Calculated properties

Pca2₁ HfO2 with 6.25% Al on cation sites and 3.12% F on anion sites, stress-free, one quasi-random Hf30Al2O62F2 cell, single domain, axis 1 the long one and 3 along the polarization as counted from fluorite / r2SCAN+rVV10 / clamped-ion piezoelectric constant e33 0.57 C/m² / internal-strain part of the piezoelectric constant e33 -2.14 C/m² / clamped-ion elastic constant C33 457 GPa